Calculated properties

We ran r2SCAN with hybrid band edges on a-Al₀.₅Y₀.₅O₀.₉₁N₀.₃₉ deposited on 4H-SiC (remark: a learned potential made the glass) and found that its valence band discontinuity (barrier for holes) is 1.08 eV.

When lutetium scandate [P6₃cm] is calculated with DFT (r2SCAN), the misfit strain for the best symmetry-preserving match to GaN(0001) is 4.7 %, the minimal coincident interface area (MCIA) with GaN(0001) at 2% tolerance is 219 Å², the epitaxial strain on GaN(0001) (best simple symmetry-preserving lattice match) is 4.7 % and the epitaxial strain on GaN(0001) (best simple match) is 4.7 %.